Computed values

According to r2SCAN, the Ga7Li2(02-21) surface [R3m, rhombohedral] (remark: may be polar) has a surface energy of 0.8 J/m².

At the r2SCAN level, the AlCu8(110) surface [I4/mmm, tetragonal] shows a surface energy of 1.8 J/m².

According to r2SCAN, the B2Pt5(11-1) surface [C2/c, monoclinic] (remark: perhaps lowered by a distortion) has a surface energy of 1.5 J/m².

At the r2SCAN level, the HfRe(211) surface [Pm-3m, cubic] shows a surface energy of 3.0 J/m².

At the r²SCAN+rVV10 level, the AgCdCuSiTe4(110) surface [I-4, tetragonal] (remark: perhaps lowered by a distortion) shows a surface energy of 0.5 J/m².

At the r²SCAN+rVV10 level, the DySbTe3(01-18) surface [R3m, rhombohedral] shows a surface energy of 0.5 J/m².

At the r2SCAN level, the niobium gallium carbide MAX phase(20-21) surface shows a surface energy of 2.2 J/m².

At the r2SCAN level, the BiO2Sc2(101) surface [I4/mmm, tetragonal] shows a surface energy of 0.8 J/m².

According to r2SCAN, the NiP2Y2(11-28) surface [P6_3/mmc, hexagonal] (spin-restricted) has a surface energy of 1.4 J/m².

At the r²SCAN+rVV10 level, the BClF4Pb(011) surface [Pmn2_1, orthorhombic] shows a surface energy of 0.4 J/m².

According to r2SCAN, the (001) surface of Li3Sc5O8 [P-4m2] has a surface energy of 1.1 J/m².

At the r2SCAN level, the C3Mo2Ta2(101) surface [C2/m, monoclinic] shows a surface energy of 2.0 J/m².

According to r²SCAN+rVV10, the AsGe2Te4(20-1) surface [C2/m, monoclinic] has a surface energy of 0.2 J/m².

According to PBEsol, the Ba3Lu2O6(102) surface [I4/mmm, tetragonal] has a surface energy of 0.8 J/m².

According to r²SCAN+rVV10, the (110) surface of Ba2MgAs2 [Ibam] has a surface energy of 0.7 J/m².

According to r2SCAN, the O10Ru3Sr2(423) surface [C2, monoclinic] (remark: perhaps lowered by a distortion) has a surface energy of 0.7 J/m².

At the r2SCAN level, the (10-1) surface of Fe8Co2Si [C2/m] shows a surface energy of 2.4 J/m².

At the r2SCAN level, the Fe7Pt6(11-26) surface [R-3m, rhombohedral] shows a surface energy of 2.0 J/m².

At the r2SCAN level, the potassium dititanate(110) surface [C2/m, monoclinic] shows a surface energy of 0.6 J/m².

According to r2SCAN, the Ho5S4(0001) surface [R-3m, rhombohedral] has a surface energy of 1.1 J/m².

At the r2SCAN level, the AgInTe3Zn(101) surface [C222, orthorhombic] shows a surface energy of 0.3 J/m².

At the r²SCAN+rVV10 level, the strontium selenate(001) surface [I4_1/a, tetragonal] shows a surface energy of 0.6 J/m².

At the r2SCAN level, the Ga11Se16(211) surface [P-4m2, tetragonal] shows a surface energy of 0.2 J/m².

At the r2SCAN level, the (111) surface of Li2MgSi [P-43m] shows a surface energy of 0.7 J/m².